Simulation summary

We ran r²SCAN+rVV10 on the reaction O-SiMe2(NMe2)* + O3 → O-SiMe(NMe2)(OOOMe)* (oxidant's insertion; following O-H* + SiMe2(NMe2)2 → O-SiMe2(NMe2)* + HNMe2; the grafted Si is bonded to one O of the surface) on α-cristobalite SiO2(101) terminated by 4.9 non-geminal single silanol groups per nm² (surface cell area 1.63 nm²) (remark: not checked against measurements) and found that its binding energy before reaction (negative if bound) is -0.31 eV and its overall reaction energy, from the separated reactants to the product is -2.96 eV.
When the etch step (*Ge)(*GeH)2GeCl + HCl(g) → (*GeH)2GeCl2 + *GeH (HCl breaking the Ge-Ge back bond) on H-Ge(110) surface with each top Ge atom singly terminated (1.36 nm² supercell) is calculated with HSE06-D3(BJ)//r²SCAN+rVV10 with a ωB97M-V cluster correction (remark: not checked against measurements), the binding energy of the reactant to the surface (negative if bound) is -0.20 eV and the energy of the product state with respect to the non-interacting reactants is -0.07 eV.
We ran rev-vdW-DF2//r²SCAN+rVV10 on the reaction O-H* + Ta(NMe2)5 → O-Ta(NMe2)4* + HNMe2 (first ligand exchange) on hydroxylated In2O3 (bixbyite) (111), 3.4 bridging OH/nm^2 (surface cell area 1.78 nm²) (remark: not checked against measurements) and found that its binding energy before reaction (negative if bound) is -1.14 eV, its energy of the separated products relative to the separated reactants is -1.19 eV and its E(separated products, best site found) − E(separated reactants) is -1.59 eV.
We ran r²SCAN+rVV10 on the reaction B2H6(g) → BH3* + BH3(g) (dissociative adsorption) at two neighbouring rebonded atoms at a step's foot (bare Si and bare Si) on H-covered Si(001)-(2×1) with rebonded SB step edges, apart from the reacting sites (surface cell area 4.73 nm²) (remark: not checked against measurements) and found that its binding energy before reaction (negative if bound) is -0.22 eV.
We ran rev-vdW-DF2//r²SCAN+rVV10 on the etch step (*Ge)(*Si)SiF2 + F2(g) → (*Si)SiF3 + *GeF (F2 breaking the Si-Ge back bond; once the site has reacted with 1 F2) on Si0.5Ge0.5(100)-(2×1) with its dimer atoms each bearing one F (initial bonded neighbors of one Si at the site: F 1.59 Å, F 1.59 Å, Si 2.34 Å, Ge 2.38 Å, 1.22 nm² slab cell) (remark: not checked against measurements; one random arrangement of the alloy) and found that its initial-state adsorption energy E_ads (negative values indicate binding) is -0.14 eV.
When the etch step COF2(g) → COF (on 1 P) + F (on 1 Ga) (COF2 breaking its C-F bond) on unpassivated GaP(110) surface (surface unit cell of 1.25 nm²) is calculated with rev-vdW-DF2//r²SCAN+rVV10 (remark: not checked against measurements; the adsorbed state is a chemically bound adduct; the path starts from an adduct), the initial-state adsorption energy E_ads (negative values indicate binding) is -0.67 eV.
When the etch step (*N)2(*NH)SiH + H2O(g) → (*N)(*NH)SiH(OH) + *NH (H2O breaking the Si-N back bond (to *N)) on β-Si3N4(0001) with 6.0 Si-H and 6.0 NH per nm² (1.50 nm² supercell) is calculated with r²SCAN+rVV10 (remark: not checked against measurements), the binding energy of the reactant to the surface (negative if bound) is -0.42 eV, the energy of the product state with respect to the non-interacting reactants is 0.56 eV and the E(product) − E(separated reactants) at the best site found is -0.19 eV.
When the reaction O-H* + Cu(hfac)2 → O-Cu(hfac)* + Hhfac (first ligand exchange) on hydroxylated monoclinic HfO2(-111), with 2.3 terminal OH and 2.3 bridging OH per nm² (1.31 nm² cell) is calculated with r²SCAN+rVV10 (remark: not checked against measurements; a bond of the adsorbed molecule has already changed), the binding energy before reaction (negative if bound) is -2.68 eV.
We ran r²SCAN+rVV10 on the reaction AsH3(g) → AsH2* + H* (dissociative adsorption; AsH2 goes to the Ga rest atom and H to the Ga adatom) at an adatom and the nearest rest atom (bare Ga and bare Ga) on clean GaN(0001) with a 2×2 Ga-adatom reconstruction (surface cell area 1.05 nm²) (remark: not checked against measurements) and found that its binding energy before reaction (negative if bound) is -1.09 eV and its overall reaction energy, from the separated reactants to the product is -1.82 eV.
We ran ωB97M-V//r²SCAN+rVV10 on the ligand transfer F* + TiCl4 → Cl* + TiFCl3, which hands Cl to a top Al atom (originally bonded to 2 O and 2 F; already with 1 Cl in place of as many F) on fluorinated α-Al2O3(0001) with 10.2×10¹⁴ F/cm² (surface unit cell of 1.37 nm²) (remark: not checked against measurements; the starting surface has a lower form) and found that its initial-state adsorption energy E_ads (negative values indicate binding) is -0.83 eV and its ΔE (separated reactants → separated products) is 0.99 eV.
When the reaction O-H* + ZnEt2 → O-ZnEt* + C2H6 (first ligand exchange) on monoclinic ZrO2(-111) hydroxylated to 4.5 bridging OH/nm² (1.33 nm² surface cell) is calculated with HSE06-D3(BJ)//r²SCAN+rVV10 (remark: not checked against measurements; includes a rearrangement of the surface), the initial-state adsorption energy ΔE_ads (negative if energetically favourable) is -1.70 eV.
We ran rev-vdW-DF2//r²SCAN+rVV10 on the etch step (*N)(*O)2Si(NH2) + H2O(g) → (*O)2Si(NH2)(OH) + *NH (H2O breaking the Si-N back bond) on amorphous Si2N2O with 1.7 NH2, 3.4 OH and 3.4 NH per nm² (at the Si that starts bonded to O at 1.63, O at 1.64, N at 1.71 and N at 1.72 Å, whose 1.72 Å bond breaks, 1.18 nm² cell) (remark: not checked against measurements; one patch of a glass that a learned potential made; one site of one small amorphous model; the surface is metastable, as it has a lower form) and found that its binding energy of the reactant to the surface (negative if bound) is -0.85 eV and its E(product) − E(separated reactants) at the best site found is 0.02 eV.
When the reaction ZnEt2 → ZnEt* + Et* (dissociative adsorption) on bare RuO2 film surface, (110) orientation (surface cell area 1.18 nm²) is calculated with r²SCAN+rVV10 (remark: not checked against measurements; r2SCAN+rVV10's magnetism here may be an artefact), the binding energy before reaction (negative if bound) is -1.69 eV, the overall reaction energy, from the separated reactants to the product is -2.50 eV and the E(product, best site found) − E(separated reactants) is -3.33 eV.
We ran ωB97M-V//r²SCAN+rVV10 on the reaction Zn(CH3)2(g) → ZnCH3* + CH3* (dissociative adsorption; ZnCH3 goes to the As atom and CH3 to the In atom) at two bonded surface atoms (bare In and bare As) on InAs(110) surface without adsorbates (surface cell area 1.57 nm²) (remark: not checked against measurements) and found that its binding energy before reaction (negative if bound) is -0.86 eV and its overall reaction energy, from the separated reactants to the product is -1.17 eV.
We ran RPBE//r²SCAN+rVV10 on the ligand transfer F* + AlCl(CH3)2 → Cl* + AlF(CH3)2, which hands Cl to a top Al atom (originally bonded to 6 F; already with 2 Cl in place of as many F) on 6-coordinate surface site on α-AlF3(01-12) (surface unit cell of 1.92 nm²) (remark: not checked against measurements) and found that its initial-state adsorption energy E_ads (negative values indicate binding) is -0.98 eV.
When the ligand transfer F* + BBr3 → Br* + BFBr2, which hands Br to a top In atom (originally bonded to 6 F) on (01-12) facet of InF3 (surface unit cell of 1.17 nm²) is calculated with r²SCAN+rVV10 (remark: not checked against measurements), the initial-state adsorption energy E_ads (negative values indicate binding) is -1.62 eV, the ΔE (separated reactants → separated products) is -1.19 eV and the E(adsorbed products) − E(separated reactants) is -1.28 eV.